DFT results

Compound; Case; Functional; Remark; Shortest Ga–O bond length, q = +1 [angstrom]; Ga dopant offset from the lattice site at q = +1 [angstrom]; Shortest Ga–O bond length, q = -1 [angstrom]; Ga dopant offset from the lattice site at q = -1 [angstrom]
tetragonal perovskite BaO3Ti; Ga replacing Ti; DD-RSH-CAM; the perfect host is probably unstable at 0 K; 1.85; 0.51; 1.95; 0.00